Within r²SCAN, hexagonal Al2AuCuO4 (space group P-6m2) is found to have a refractive index n_⊥ for polarisation normal to c of 2.715 and a refractive index for polarisation parallel to the c-axis of 2.192.